formula & symmetry & case & functional & remark & result \\
\hline
SiH$_{3}$I & Cmc2$_{1}$, no. 36 & at a pressure of 4 GPa & HSE06+D3 & doubtful: two programs disagree under rVV10 & lattice constant a 6.479 Å \\
Ti2S3Se & Pm & - & r2SCAN+rVV10 & - & cell volume per atom 20 Å³ per atom \\
Sr$_{2}$BiSbO$_{6}$ & R$\bar{3}$, no. 148 & - & BEEF-vdW & - & hole effective mass (harmonic mean over directions) 1.279 mₑ; highest Γ-point phonon frequency of the simulation cell 631.7 cm⁻¹ \\
Ba$_{2}$CuNiO$_{4}$ & C2/m, no. 12 & under biaxial strain of -3% in the (001) plane & GW (G₀W₀@r2SCAN) & - & calculated bandgap 2.0 eV \\
Si$_{4}$C$_{3}$Ge & P$\bar{4}$3m, no. 215 & under biaxial strain of +3% in the (001) plane & r²SCAN & doubtful: the k-mesh, or the interpolation on it, may be too coarse & electronic DOS in a window of about ±0.2 eV centered on the Fermi energy 0.104 states/eV per atom \\
Li3PSe4 & I-42m & - & LDA & without LO-TO splitting & highest phonon wavenumber at q = 0 (without LO–TO splitting) 430 cm⁻¹ \\
CrCoPd2 & P4/mmm & - & HISS & doubtful: it relaxed to a cell whose proportions differ from the given one's by over 8% & calculated bandgap 0.0 eV \\
Rb$_{2}$In$_{2}$SiGe$_{3}$O$_{12}$ & P1, no. 1 & using the K$_{2}$In$_{2}$SiGe$_{3}$O$_{12}$ cell parameters & r²SCAN & - & average nearest-neighbor distance ⟨d$_{NN}$⟩ 1.842 Å; mean Rb-site bond distance (CN = 8) 2.776 Å \\
CaHfNbIr2 & I-4m2 & - & PBEsol & - & wavenumber of the lowest-lying optical phonon at the Brillouin zone centre (negative if imaginary) 110.7 cm⁻¹; e-ph resistivity at 300 K (I ∥ ab) 25.77 μΩ·cm; phonon-limited resistivity along the c axis at 300 K 28.64 μΩ·cm; EPC constant λ 0.248; conduction-electron mean free path at 300 K 7.547 nm \\
TaTiMn & Imma, no. 74 & - & PBEsol & doubtful: it relaxed to a cell whose proportions differ from the given one's by over 8% & Θ$_{D}$ (elastic) 377.9 K \\
ScMg3 & P63/mmc & - & OFR2 & - & formation enthalpy 0.0 eV/atom \\
VMoIr6 & Fm-3m & - & r2SCAN-L & - & calculated bandgap 0.0 eV \\
ScAlN$_{2}$ & P4/mmm, no. 123 & under biaxial strain of -0.8% in the (001) plane & N12 & - & calculated bandgap 0.6 eV \\
W$_{3}$Cr & Pm$\bar{3}$n, no. 223 & - & PET-OMAD-S (machine-learned potential) & - & polycrystalline longitudinal sound velocity 5.296 km/s; polycrystalline transverse sound velocity 2.847 km/s; Θ$_{D}$ (elastic) 385.0 K \\
ZrTa$_{3}$Nb$_{4}$ & P4/mmm, no. 123 & - & PBEsol & - & D$_{calc}$ 11.57 g/cm^3; average nearest-neighbor distance ⟨d$_{NN}$⟩ 2.848 Å; lattice constant a 4.670 Å; unit-cell edge length c 6.616 Å; mean Zr-site bond distance (CN = 8) 2.888 Å \\
ZnGa3N4 & P-43m & - & RPA@r2SCAN & - & ΔH$_{mix}$ relative to ZnN (F$\bar{4}$3m) and GaN (F$\bar{4}$3m) 39.51 meV per atom \\